Computed values

Compound; Symmetry; System; Method; Remark; Result
bare AlN(10-10); -; C atom (bonded to 2 C and O) of intact adsorbed acetylacetone (enol), coverage 1.08 per nm²; HSE06 ΔSCF on r2SCAN+rVV10 geometries; "not checked against measurements; at best metastable, as a reacted form is lower"; C 1s core-level shift relative to C bonded to O and 2 C in gas-phase Hacac (heavy-atom neighbors at 1.25, 1.43 and 1.50 Å) -2.01 eV
gaseous CH3CH2CHNCH(CH3)CH2CH3; -; -; ωB97M-V//ωB97X-D3(BJ); not checked against measurements; adiabatic ionization energy (AIE) 8.34 eV
reaction Mo((CH3)3CN)2Cl2* → Mo(CH3C(CH2)(CH3)N)((CH3)3CN)Cl2* + H* on Mo(110) precovered with 6.8 N per nm²; -; 1.75 nm² cell; rev-vdW-DF2; "this method missed its lab check on clean surfaces' barriers; the surface itself rearranges; the layer rearranges into a higher form than its reference, and a lower one may exist; the clean surface's cell may differ in width"; ΔETS relative to the clean surface (gas-phase reference for both) 2.55 eV
bare Cu(111) surface; -; "tetraisopropoxohafnium adsorbed on a full inhibitor layer of butanethiol (bound by BuSH → C4H9S* + ½ H2; 6.1 per nm²), 1.48 nm² cell, gas at 10 Pa"; transition-state theory on rev-vdW-DF2//r2SCAN+rVV10; "not checked against measurements; with estimated vibrations"; log10 θeq of the intact molecule at 250 °C, neglecting reactions -10.7
3C-SiC; F-43m; Ga on C's site; r2SCAN; may be far off, from a poor partition; "QTAIM charge of the Ga atom with the defect in the 0 charge state -0.71 e; QTAIM charge of the Ga atom with the defect in the -1 charge state -0.73 e"
gas-phase ion-pair formation e⁻ + GaMe3(SMe2) → GaMe2(SMe2)⁺ + CH3⁻ + e⁻; -; -; B2GP-PLYP-D3(BJ)//ωB97X-D3(BJ); not checked against measurements; thermochemical reaction threshold ΔE(0 K) 8.16 eV
single Be atom inserted into an amorphous SiCN:H network with 39 at.% H; -; Fermi level at mid-gap; r2SCAN+rVV10 on r2SCAN geometries; "not checked against measurements; the glass is a bond-switching model; no lower charge was tried"; lowest-energy charge state 0.00 e
TaAl3; I4/mmm; aluminum–tantalum divacancy, D022 structure; r2SCAN; not checked against measurements; pair binding energy for Al vacancy and Ta vacancy (energy cost of separating the pair) 0.18 eV
non-crystalline In–Ga–Zn oxide with [In]:[Ga]:[Zn] = 2:1:1; -; "Zn atom (with a share of the trapped electrons; neighbours O at 1.93, 2.01 and 2.22 Å; nearest metal Ga at 2.37 Å; 4.56 Å from the defect) at an O vacancy holding one H (charge -1; as H on metal; the missing O was bonded to 3 In and 1 Ga; nearest metals In at 1.8 Å, In at 2.4 Å, Ga at 2.6 Å, In at 3.5 Å and In at 3.6 Å)"; LAK on r2SCAN geometries; "such values missed their lab check; a learned potential made the glass; it may ionize in a larger cell; metals trap two of the electrons, and in HSE06 such forms are almost never as stable as charge +1; includes a lasting rearrangement of the glass; the sign means little, as η is near 1"; "⁶⁷Zn NQCC (C_Q) 26.7 MHz; EFG asymmetry parameter η 0.95"
clean RuAl(110); -; "C atom (bonded to H, 2 C and Ni; one of 2 alike) of intact adsorbed NiCp2, coverage 1.00 per nm²"; r2SCAN ΔSCF on r2SCAN+rVV10 geometries; "its lab check passed, but had no case like this; partly dissociated, with a bond stretched by over 18%"; BE(C 1s) relative to the Fermi edge with single-line experimental calibration 283.91 eV
ZrSi2; Cmcm; C at the Si position (C_Si), the 4c Si site whose nearest neighbor is Si at 2.39 Å; RPBE + defect scattering theory; not checked against measurements; Δρ0,avg/c in the dilute limit 5.85 μΩ cm per at.%
wurtzite CuH; -; -; rev-vdW-DF2; -; "phonon cutoff frequency ν_max, excluding LO–TO splitting 1167 cm-1; zero-point vibrational energy 0.109 eV atom⁻¹; S_vib at 298 K per mole of formula units 48.8 J/(mol K)"
superlattice of alternating (001) layers of perovskite SrTiO3 and CaZrO3; -; 1 and 1 cation planes in turn, stress-free, space group Pc, pseudocubic axes a ≤ b; PBEsol; the same calculation in PBEsol on the r2SCAN+rVV10 structure missed its lab check; "optical relative permittivity parallel to a 5.11; high-frequency dielectric constant along b 5.11; cc component of the high-frequency dielectric tensor ε∞ 5.18"
WOCl4 adsorbed on the bare (111) facet of Ir; -; coverage 0.98 per nm², intact; rev-vdW-DF2; "partly dissociated, with a bond stretched by over 18%; at best metastable, as a reacted form is lower in r2SCAN+rVV10"; shortest bond from adsorbate W to surface Ir 2.52 Å
non-crystalline In–Ga–Zn oxide with [In]:[Ga]:[Zn] = 3:1:1; -; "metal with the most spin at an O vacancy holding one H (charge 0; with one electron trapped on metals)"; r2SCAN; "not checked against measurements; a learned potential made the glass; this method's Ga and In couplings were 30 to 70% too small in two measured radicals; the isotropic part lacks core polarization; such forms are almost never the stable ones; some sites may ionize in a larger cell"; "isotropic ¹¹⁵In hyperfine coupling (mean over 4 sites where that is In) 3423 MHz; A_iso(¹¹⁵In) (min. of 4 sites where that metal is In) 2420 MHz; ¹¹⁵In isotropic hyperfine constant A_iso (highest of the 4 sites at which that atom is In) 4511 MHz; scatter (1σ) of the isotropic ¹¹⁵In hyperfine coupling (over 4 sites where that is In) 1097 MHz"
EtCOOH adsorbed on bare TiN(100); -; coverage 0.86 per nm², intact; r2SCAN+rVV10; at best metastable, as a reacted form is lower in r2SCAN+rVV10; "shortest bond from adsorbate O to surface Ti 2.17 Å; smallest H-acceptor separation among adsorbate-donated O-H···N hydrogen bonds 1.57 Å; largest adsorption-induced change in O-H bond length 0.086 Å; largest adsorption-induced change in C-O bond length -0.048 Å"
oxygen vacancy in amorphous indium–gallium–zinc oxide (In:Ga:Zn atomic ratio 1:3:2); -; 168-atom sample no. 6; DD-PBE0 + transition-state theory with r2SCAN prefactors; "a learned potential made the glass; not checked against measurements"; "log10 D (cm²/s) at 100 °C, q = +2 -26.4; log10 D (cm²/s) at 200 °C, q = +2 -21.5; log10 D (cm²/s) at 300 °C, q = +2 -18.2; log10 D (cm²/s) at 400 °C, q = +2 -15.9"
HfF4(100) with a single HfF4 unit added; -; reaction Hf(HCOO)* + 3 F* → HfF3(HCOO)(g) at the added Hf atom (originally bonded to 6 F), 1.52 nm² cell; RPBE//r2SCAN+rVV10; not checked against measurements; ΔE_des of the etch product -0.04 eV
free pair of neutral helium and lanthanum atoms; -; lowest electronic state found, relative to the separate atoms; scalar-relativistic MP2; not checked against measurements; "interaction energy at a separation of 2.4 Å 0.429 eV; interaction energy at a separation of 2.6 Å 0.357 eV; interaction energy at a separation of 2.8 Å 0.307 eV; interaction energy at a separation of 3 Å 0.263 eV; interaction energy at a separation of 3.25 Å 0.216 eV"
non-crystalline In–Ga–Zn oxide with [In]:[Ga]:[Zn] = 1:1:4; -; "In atom (neighbours O at 2.07, 2.08, 2.18, 2.19 and 2.23 Å; nearest metal Zn at 2.98 Å; 4.87 Å from the defect) at an O vacancy (charge +1; the missing O was bonded to 4 Zn; nearest metals Zn at 2.0 Å, Zn at 2.1 Å, Zn at 2.2 Å, Zn at 3.2 Å and Zn at 3.3 Å)"; LAK on r2SCAN geometries; "not checked against measurements; a learned potential made the glass; the isotropic part lacks core polarization; this form is never the stable one in HSE06"; "¹¹⁵In hyperfine tensor average (Axx + Ayy + Azz)/3 55.8 MHz; ¹¹⁵In HFCC (smallest-magnitude principal component) 53.9 MHz; A_mid(¹¹⁵In) (hyperfine principal value of intermediate magnitude) 54.2 MHz; ¹¹⁵In hyperfine interaction along the principal axis of strongest coupling 59.3 MHz"
α-quartz SiO2(0001) with 9.7 geminal silanols per nm²; -; ordered monolayer of the aminosilane C16H37NSi (O-H* + R-SiMe2(NMe2) → O-SiMe2R* + HNMe2, R = dodecyl), 3.25 molecules per nm², 2 per cell; optB88-vdW on rev-vdW-DF2 geometries; "this kind of calculation missed its lab check; such changes were mostly too negative"; coating-induced vacuum level shift without band bending -1.35 eV
the sublimation 1/4 Cu4(C3F5O2)4(s) → CuC3F5O2(g) (C3F5O2 has SMILES O=C([O-])C(F)(F)C(F)(F)F); -; molecular crystal, space group P-1, 2 formula units per primitive cell, an ordered model of a disordered crystal; r2SCAN-D4//rev-vdW-DF2; "the same calculation in rev-vdW-DF2 missed its lab check on differences between like compounds; the crystal's bond lengths may be wrong, to judge by measurements"; "static sublimation energy without vibrational contributions 287.1 kJ/mol; Δ_subH at 298 K 279.9 kJ/mol"
the gas-phase dissociative ionization e⁻ + TeHBr → TeBr + H⁺ + 2 e⁻; -; -; r2SCAN-D4//ωB97X-D3(BJ); not checked against measurements; thermochemical reaction threshold ΔE(0 K) 16.09 eV
gas-phase ion-pair formation e⁻ + SiCpF2 → SiF2⁻ + Cp⁺ + e⁻; -; -; r2SCAN-D4//ωB97X-D3(BJ); not checked against measurements; thermochemical reaction threshold ΔE(0 K) 8.90 eV